Computed values

crystal & space group & system & functional & result \\
\hline
cubic PaTe(1 1 0) surface & Pm-3m & - & r2SCAN+rVV10 & surface energy 0.93 J/m2 \\
Ca3O2(CN2) & P-3m1 & - & r2SCAN & density 2.88 g/cm³; energy above competing phases 26 meV/atom; cohesive energy 5.74 eV/atom \\
cubic Bi3InO6 & Ia-3 & - & r2SCAN & computed band gap 2.72 eV \\
hexagonal Sc5Ga3(10-10) surface & P63/mcm & - & PBE & surface energy 1.27 J/m2 \\
rhombohedral hafnium nitride chloride (HfNCl) & R-3m & - & r2SCAN+D4 & formation energy -2.19 eV/atom \\
Pb2LaF7 & I4/m & no spin & r2SCAN & volume 15.6 Å³/atom \\
Hf2In2N & P-3m1 & - & r2SCAN & net magnetic moment 0.00 μB/atom \\
matlockite-type strontium fluoroiodide & - & - & rev-vdW-DF2 & net magnetic moment 0.00 μB/atom \\
+0.5% strained surface of HO–Si–O–Si(O)(O)–NH2 dimers & - & - & r2SCAN ΔSCF with a full core hole & O 1s shift -0.51 eV; Si 2p shift of the right atom 3.53 eV \\
triclinic ordered W0.5Mo0.5O3 & P-1 & - & HSE06 & computed least direct gap 3.13 eV \\
Si: the Si(001) surface with 4 N and 2 H added, structure 5fad80 & - & - & our DFT code (PBEsol) & energy from the start -0.66 eV \\
crystal of BAs with beryllium doping of 10^19.2 per cm³, thermally annealed at 575 °C following 825 °C growth at anion share 1 under hydrogen at 10^−3.5 bar & - & - & VASP (PBEsol with hybrid band edges) & log10 of the holes per cm³ 19.20; supersaturation 0.0782 eV \\
tetragonal LuThSb & I4/mmm & - & r2SCAN+rVV10 & computed band gap 0.00 eV \\
triclinic BaSbSe2F & P-1 & - & r2SCAN+rVV10 & formation energy -1.94 eV/atom \\
Ga-doped Si (10^20 cm⁻³) grown at 1200 °C & - & - & our DFT code (r2SCAN) & log10 of the holes per cm³ 20.00; acceptor level 0.0398 eV; supersaturation -0.274 eV \\
monoclinic Pt4PbP6 & C2/c & - & r2SCAN & formation energy -0.70 eV/atom \\